Simulation summary

Q: What does GGA-PBE give for Ag1 Bi1 Eu1 [P63/mmc] (+3% biaxial strain in the (0001) plane, other dimensions held)?
A: The maximum local spin moment is 7.043 μ_B.

Task: estimate the GGA-PBE result for Fe2 O6 Pb1 Zr1 [R3] (+1% uniaxial strain along [0001]).
Answer: maximum local spin moment 3.746 μ_B, strain energy 0.410 meV/atom and tension-positive uniaxial stress 1.305 GPa

Q: What does r2SCAN meta-GGA give for YMnTlO4 [P4/nmm]?
A: The maximum local spin moment is 2.790 μ_B.

Q: What does GGA-PBEsol give for CaCrCl5 [C2/c] (spins alternating (001) planes)?
A: The maximum local spin moment is 2.645 μ_B and the energy relative to the FM-initialized state is 8.02 meV per Cr atom.